Calculated properties

Mg$_8$Pt (space group I4/mmm, #139) by DFT-r2SCAN => single-crystal elastic constant C11 68.1 GPa, single-crystal elastic constant C12 31.1 GPa, single-crystal elastic constant C13 50.2 GPa, single-crystal elastic constant C33 59.0 GPa, single-crystal elastic constant C44 54.4 GPa, single-crystal elastic constant C66 39.8 GPa
Cu$_3$Au$_4$In (space group I4/mmm, #139) by DFT-r2SCAN => single-crystal elastic constant C11 182 GPa, single-crystal elastic constant C12 103 GPa, single-crystal elastic constant C13 138 GPa, single-crystal elastic constant C33 149 GPa, single-crystal elastic constant C44 48.5 GPa, single-crystal elastic constant C66 8.3 GPa
KBiO3 (space group Pn-3) by DFT-r2SCAN => single-crystal elastic constant C11 128 GPa, single-crystal elastic constant C12 33.0 GPa, single-crystal elastic constant C44 24.3 GPa
Er(SeO3)Cl (space group Pnma) by DFT-r2SCAN => single-crystal elastic constant C44 22.6 GPa, single-crystal elastic constant C55 41.6 GPa, single-crystal elastic constant C66 6.9 GPa
Zr6CuAg (space group I4/mmm) by DFT-r2SCAN => single-crystal elastic constant C11 143 GPa, single-crystal elastic constant C12 81.8 GPa, single-crystal elastic constant C13 88.4 GPa, single-crystal elastic constant C33 140 GPa, single-crystal elastic constant C44 63.2 GPa, single-crystal elastic constant C66 62.0 GPa
YGaSi (space group Imma, #74) by DFT-r2SCAN => single-crystal elastic constant C11 121 GPa, single-crystal elastic constant C12 46.2 GPa, single-crystal elastic constant C13 61.9 GPa, single-crystal elastic constant C22 168 GPa, single-crystal elastic constant C23 52.7 GPa, single-crystal elastic constant C33 218 GPa
SrCl$_2$·2H$_2$O (space group C2/c, #15) by r2SCAN+rVV10 => single-crystal elastic constant C11 35.8 GPa, single-crystal elastic constant C12 22.8 GPa, single-crystal elastic constant C13 29.7 GPa, single-crystal elastic constant C22 60.1 GPa, single-crystal elastic constant C23 31.0 GPa, single-crystal elastic constant C33 70.2 GPa
Ni$_5$Pd (space group Cmmm, #65) by DFT-r2SCAN => single-crystal elastic constant C44 122 GPa, single-crystal elastic constant C55 121 GPa, single-crystal elastic constant C66 124 GPa
Mn2Co4AlGe (space group R-3m) by DFT-r2SCAN => single-crystal elastic constant C11 387 GPa, single-crystal elastic constant C12 127 GPa, single-crystal elastic constant C13 97.0 GPa, single-crystal elastic constant C33 420 GPa, single-crystal elastic constant C44 100 GPa, single-crystal elastic constant C14 -40.4 GPa
Ba$_2$Tb$_2$Co$_4$O$_{11}$ (space group P2, #3) by r2SCAN+U => single-crystal elastic constant C11 241 GPa, single-crystal elastic constant C12 88.8 GPa, single-crystal elastic constant C13 88.4 GPa, single-crystal elastic constant C22 279 GPa, single-crystal elastic constant C23 138 GPa, single-crystal elastic constant C33 237 GPa
Au$_4$Ge (space group Cmmm, #65) by DFT-r2SCAN => single-crystal elastic constant C11 146 GPa, single-crystal elastic constant C12 126 GPa, single-crystal elastic constant C13 89.8 GPa, single-crystal elastic constant C22 133 GPa, single-crystal elastic constant C23 125 GPa, single-crystal elastic constant C33 144 GPa
UOTe (space group P4/nmm) by DFT-r2SCAN => single-crystal elastic constant C11 166 GPa, single-crystal elastic constant C12 78.5 GPa, single-crystal elastic constant C13 49.8 GPa, single-crystal elastic constant C33 44.6 GPa, single-crystal elastic constant C44 59.3 GPa, single-crystal elastic constant C66 85.2 GPa
AcAuSbH (space group P3m1, #156) by DFT-r2SCAN => single-crystal elastic constant C11 148 GPa, single-crystal elastic constant C12 50.1 GPa, single-crystal elastic constant C13 41.0 GPa, single-crystal elastic constant C33 96.3 GPa, single-crystal elastic constant C44 44.4 GPa, single-crystal elastic constant C14 -24.0 GPa
BiCO$_3$ (space group R$\bar{3}$m, #166) by r2SCAN+rVV10 => single-crystal elastic constant C11 201 GPa, single-crystal elastic constant C12 103 GPa, single-crystal elastic constant C13 9.7 GPa, single-crystal elastic constant C33 55.9 GPa, single-crystal elastic constant C44 8.6 GPa, single-crystal elastic constant C14 -4.1 GPa
ScHfIn$_2$ (space group P4/mmm, #123) by DFT-r2SCAN => single-crystal elastic constant C11 153 GPa, single-crystal elastic constant C12 47.7 GPa, single-crystal elastic constant C13 62.8 GPa, single-crystal elastic constant C33 139 GPa, single-crystal elastic constant C44 71.2 GPa, single-crystal elastic constant C66 43.4 GPa
Ag$_2$AlGeS$_4$ (space group I$\bar{4}$, #82) by DFT-r2SCAN => single-crystal elastic constant C16 -5.5 GPa
K3TbSi2O7 (space group P6_3/mcm) by DFT-r2SCAN => single-crystal elastic constant C11 162 GPa, single-crystal elastic constant C12 66.9 GPa, single-crystal elastic constant C13 58.2 GPa, single-crystal elastic constant C33 173 GPa, single-crystal elastic constant C44 48.2 GPa
Ba$_2$AgGa$_4$Al$_3$ (space group P$\bar{4}$m2, #115) by DFT-r2SCAN => single-crystal elastic constant C11 90.5 GPa, single-crystal elastic constant C12 29.0 GPa, single-crystal elastic constant C13 41.9 GPa, single-crystal elastic constant C33 90.6 GPa, single-crystal elastic constant C44 37.7 GPa, single-crystal elastic constant C66 31.9 GPa
Bi$_2$NiF$_8$ (space group C2/m, #12) by r2SCAN+U+rVV10 => single-crystal elastic constant C11 122 GPa, single-crystal elastic constant C12 65.5 GPa, single-crystal elastic constant C13 67.4 GPa, single-crystal elastic constant C22 187 GPa, single-crystal elastic constant C23 76.4 GPa, single-crystal elastic constant C33 57.8 GPa
Mg$_3$Au$_2$Al (space group Immm, #71) by DFT-r2SCAN => single-crystal elastic constant C44 30.7 GPa, single-crystal elastic constant C55 36.2 GPa, single-crystal elastic constant C66 37.8 GPa
MgMnRhCu (space group I$\bar{4}$m2, #119) by DFT-r2SCAN => single-crystal elastic constant C11 182 GPa, single-crystal elastic constant C12 70.2 GPa, single-crystal elastic constant C13 115 GPa, single-crystal elastic constant C33 142 GPa, single-crystal elastic constant C44 93.0 GPa, single-crystal elastic constant C66 59.2 GPa
LaAu$_4$Zn$_6$ (space group P$\bar{6}$m2, #187) by DFT-r2SCAN => single-crystal elastic constant C11 122 GPa, single-crystal elastic constant C12 96.1 GPa, single-crystal elastic constant C13 90.6 GPa, single-crystal elastic constant C33 148 GPa, single-crystal elastic constant C44 27.1 GPa
UP2O7 (space group P1) by r2SCAN+U => single-crystal elastic constant C24 0.2 GPa, single-crystal elastic constant C25 -4.2 GPa, single-crystal elastic constant C26 2.2 GPa, single-crystal elastic constant C34 0.4 GPa, single-crystal elastic constant C35 1.1 GPa, single-crystal elastic constant C36 0.0 GPa
Th2Zn (space group I4/mcm) by DFT-r2SCAN => single-crystal elastic constant C11 102 GPa, single-crystal elastic constant C12 52.2 GPa, single-crystal elastic constant C13 55.1 GPa, single-crystal elastic constant C33 100 GPa, single-crystal elastic constant C44 37.8 GPa, single-crystal elastic constant C66 37.8 GPa